Simulation summary

Formula & Functional & Remark & θ$_D$^el [K] & experimental value \\
\hline
R8 Si & GGA-PBE & doubtful & 623.4 & Si (diamond, Fd-3m): Debye temperature 650 K \\